Calculated properties

SnPtS2Te2 (Imm2), uniaxial [010] strain of -2% by DFT (PBEsol) -> density of states within about 0.4 eV of the Fermi level 0.276 states/eV per atom, energy relative to the unstrained cell 1.373 meV/atom, uniaxial stress, positive in tension -0.856 GPa
NbIrSi (niobium iridium silicide) (Pnma) by r2SCAN meta-GGA -> density of states within about 0.4 eV of the Fermi level 0.333 states/eV per atom, shear modulus (Hill average) 134.1 GPa, Young's modulus (Hill average) 343.6 GPa, Poisson's ratio (Hill average) 0.282, longitudinal speed of sound in a polycrystal 6.135 km/s, transverse speed of sound in a polycrystal 3.383 km/s
intermetallic MgTaRuCu (F-43m) by r2SCAN meta-GGA -> density of states within about 0.4 eV of the Fermi level 0.657 states/eV per atom
AgCu2O4 (silver copper oxide) (Imma), -1.5% equibiaxial strain in (010), other strain components zero by r2SCAN meta-GGA -> density of states within about 0.4 eV of the Fermi level 0.432 states/eV per atom, energy relative to the unstrained cell 3.941 meV/atom, mean in-plane stress, positive in tension -2.963 GPa
HfZr3Se6Te2 (P3m1), pressure: 4.5 GPa by r2SCAN+rVV10 -> density of states within about 0.4 eV of the Fermi level 0.201 states/eV per atom
UPd2Si2 (uranium palladium silicide) (I4/mmm), (001) in-plane biaxial strain of +3.6% by DFT-LDA -> density of states within about 0.4 eV of the Fermi level 1.611 states/eV per atom, energy relative to the unstrained cell 24.25 meV/atom, mean in-plane stress, positive in tension 5.910 GPa
intermetallic Ti6VCrMn8 (I4/mmm) by DFT-LDA -> density of states within about 0.4 eV of the Fermi level 0.913 states/eV per atom
MgV2Se4 (Fd-3m) by DFT (PBEsol) -> density of states within about 0.4 eV of the Fermi level 0.825 states/eV per atom, spin polarisation near the Fermi level 99.13 %, largest spin moment on one atom 1.912 μB
columbium carbide (Immm), keeping the NbB lattice by LAK -> density of states within about 0.4 eV of the Fermi level 0.382 states/eV per atom
GaAs (Cmcm), on the lattice of InAs by DFT (PBEsol) -> density of states within about 0.4 eV of the Fermi level 0.416 states/eV per atom
WTiSSe3 (C2/m) by BEEF-vdW -> density of states within about 0.4 eV of the Fermi level 0.574 states/eV per atom
TaV3Ge8 (Immm) by DFT (PBEsol) -> density of states within about 0.4 eV of the Fermi level 0.430 states/eV per atom
Ti2Ta2S5Se3 (P3m1), pressure: 3 GPa by r2SCAN+D3(BJ) -> density of states within about 0.4 eV of the Fermi level 0.365 states/eV per atom
NdBiSbO4Br (I4/mmm) by DFT (PBEsol) -> density of states within about 0.4 eV of the Fermi level 0.612 states/eV per atom, spin polarisation near the Fermi level 96.84 %, largest spin moment on one atom 2.797 μB
Mg2ZrTaN4 (magnesium zirconium tantalum nitride) (Cmmm) by HSEsol+SOC -> density of states within about 0.4 eV of the Fermi level 0.095 states/eV per atom
ZrGe5P8 (I-4) by revTPSS -> density of states within about 0.4 eV of the Fermi level 0.260 states/eV per atom